Computed values

| Compound | Case | Theory | Remark | Highest harmonic frequency from the guest-only partial Hessian [1/cm] | Harmonic wavenumber ν̃ of the 2nd highest guest mode in a rigid glass matrix [1/cm] | 3rd highest harmonic normal-mode frequency of the gas species with the glass network fixed [1/cm] | Rigid-host harmonic frequency ω of guest mode 4 (in descending order of frequency) [1/cm] | Rigid-host harmonic frequency ω of guest mode 5 (in descending order of frequency) [1/cm] |
|---|---|---|---|---|---|---|---|---|
| GeS2 (amorphous) | one HF molecule, saddle point at a single cell's diffusion bottleneck, whose center is 2.38 Å from the closest atom of the guest-free glass, closest contact d(H–S) = 2.01 Å | r²SCAN+rVV10 | a learned potential made the glass | 3240 | 700 | 550 | 220 | 170 |